Computed values

## splitting of chemisorbed CH2NH into adsorbed CHNH and a hydrogen adatom on Al-terminated Al3Ti(110)
harmonic transition-state theory on rev-vdW-DF2 results
remark: this method missed its lab check on barriers
log10 of the forward rate constant in s⁻¹ at 200 °C: 8.0
log10 of the forward rate constant in s⁻¹ at 300 °C: 8.9
log10 of the forward rate constant in s⁻¹ at 400 °C: 9.5
300 °C reverse rate constant per site at unit coverages, log10(k/s⁻¹): 10.1
log10 of the probability of reaction per surface impingement from the gas at 300 °C: 0.0

## amorphous InGaZnO4 of low density (5.24 g/cm³), Ga atom (bonded to 4 O; 1.98 Å from the defect) at an O vacancy holding one H (charge +1; as H on metal; the missing O was bonded to 1 In, 2 Ga and 1 Zn; nearest metals Ga at 2.0 Å, Ga at 2.0 Å, Zn at 2.1 Å, In at 2.4 Å and Zn at 3.7 Å)
r2SCAN meta-GGA results
remark: such values missed their lab check; a learned potential made the glass; the structure isn't a minimum in HSE06
⁷¹Ga quadrupolar coupling constant C_Q: -14.2 MHz
EFG tensor asymmetry: 0.67

## 4H-SiC (P63mc), B(C)–B(C), 4H polytype, charge +1, spin 1/2, on the quasi-cubic site of C and the quasi-cubic site of C, about C1 symmetry, nucleus: Si with 2 C at 1.83 to 1.84 Å and 2 B at 1.97 to 1.98 Å, 1.98 Å from the atom with the most spin
DD-PBE0 on HSE06 geometries results
remark: probably depends on the cell's size
net spin within the atom's Voronoi cell: 0.001 electrons

## otherwise H-covered Si(001)-2×1 with rebonded SB steps, reaction SiH3CH3(g) → SiH2CH3* + H* (dissociative adsorption) at two neighbouring rebonded atoms at a step's foot (bare Si and bare Si), 4.73 nm² cell
HSE06-D3(BJ)//r2SCAN+rVV10 results
remark: not checked against measurements
pre-reaction adsorption energy, negative when bound: -0.46 eV
reaction energy from separated reactants to product: -2.69 eV

## gas-phase dissociation GaMe3(C2H4)⁺ → GaMe3⁺ + C2H4
ωB97M-V//ωB97X-D3(BJ) results
remark: not checked against measurements
energy of dissociation at 0 K: 0.64 eV

## bare Mo(110), Ta atom (bonded to 5 N, and to 4 Mo of the surface) of intact adsorbed Ta(NMe2)5, coverage 0.89 per nm²
RPBE ΔSCF on r2SCAN+rVV10 geometries results
remark: its lab check passed, but had no case like this; partly dissociated, with a bond stretched by over 18%; its calibration, in a metal, may not carry over; at best metastable, as a reacted form is lower; less sure for a transition metal in a compound
Fermi-referenced Ta 4f7/2 XPS binding energy calibrated to a single measured peak: 23.63 eV

## gas-phase reaction GaH2Et → GaH3 + C2H4
PBE0-D3(BJ) results
remark: not checked against measurements
heat of reaction at 298 K (ΔH, negative if exothermic): 125.3 kJ/mol
molar reaction entropy Δ_rS_m at 298 K and 1 bar: 124 J/(mol K)

## Sn-substituted beta-Ga2O3 (C2/m, Ga-site fraction 2.5%, dopant concentration 9.5×10²⁰ cm⁻³), periodic array of neutral dopants, site beside 6 O, at the undoped r2SCAN lattice
r2SCAN meta-GGA results
remark: not checked against measurements
average relative change in lattice parameter for an unconstrained cell: 0.409 %
lattice strain along a if the cell were freed: 0.451 %
lattice strain along b if the cell were freed: 0.402 %
lattice strain normal to a and b if the cell were freed: 0.374 %
solute lattice expansion coefficient (linear strain per solute number density): 4.30 Å^3
theoretical change in E_g due only to the lattice strain from the dopants: -0.098 eV

## dissociative electron attachment to gas-phase Te(SiH3) giving SiH3⁻ and Te
ωB97M-V//ωB97X-D3(BJ) results
remark: not checked against measurements
thermochemical onset at 0 K: 1.24 eV

## initially bare monoclinic HfO2(-111), after replacing 3.1 O per nm² by 2 F each, 1.31 nm² cell
RPBE//r2SCAN+rVV10 results
vacuum level shift relative to the unmodified surface, referenced to the electrostatic potential deep in the slab: 0.55 eV

## (010)-oriented freestanding β-Ga2O3 (C2/m) film 10 cation layers thick, indexed on a 12.2 × 3.0 × 5.8 Å cell, with 4 H2O taken up on each face per 69 Å² cell
r2SCAN+rVV10 results
remark: not checked against measurements; sensitive to the arrangement of H
absolute difference in E_vac between the top and bottom surfaces: 0.00 eV

## a-SiO2 with an OH site density of 4.1 sites/nm², trichloro(cyclopentadienyl)hafnium adsorbed on a full inhibitor layer of (dimethylamino)trimethylsilane (bound by SiMe3(NMe2) + H* → SiC3H9* + C2H7N; 2.8 per nm²), less one molecule per cell,, 1.45 nm² cell
transition-state theory on rev-vdW-DF2//r2SCAN+rVV10 results
remark: not checked against measurements; one patch of a glass that a learned potential made; the slab has a lower form; with estimated vibrations
Arrhenius E_des for intact molecular desorption at 250 °C: 0.56 eV
common logarithm of k_des in s⁻¹ for the molecularly adsorbed species leaving intact at 150 °C: 11.0
common logarithm of k_des in s⁻¹ for the molecularly adsorbed species leaving intact at 250 °C: 12.3